Mn$_{2}$As$_{2}$O$_{7}$ (manganese(II) pyroarsenate) in C2/m, no. 12, alternating spin-up and spin-down (001) planes by HSE06 (remark: doubtful: it includes the strain energy of another functional's geometry) -> energy referenced to the solution from a ferromagnetic initial guess -2.54 meV per Mn atom
TaMnSe$_{5}$ in P2$_{1}$/m, no. 11, alternating spin-up and spin-down (010) planes by HSE06 (remark: doubtful: it includes the strain energy of another functional's geometry) -> energy referenced to the solution from a ferromagnetic initial guess -9.88 meV per Mn atom
TaMn$_{2}$S$_{6}$ in C2/m, no. 12, spin-paired calculation by MS-PBEl (remark: doubtful: it includes the strain energy of another functional's geometry) -> energy referenced to the solution from a ferromagnetic initial guess 1210 meV per Mn atom
PbMn$_{2}$F$_{6}$ in P$\bar{3}$1m, no. 162, alternating spin-up and spin-down (0001) planes by LAK (remark: doubtful: it includes the strain energy of another functional's geometry) -> energy referenced to the solution from a ferromagnetic initial guess -0.63 meV per Mn atom